Simulation summary

With MS2, we obtain for SnPbF4 (space group P4/mmm, tetragonal) (remark: doubtful: the cell and its end members may not have kept one structure) an energy of mixing from PbF2 and SnF2 in the Fm-3m structure of -0.043 meV/atom.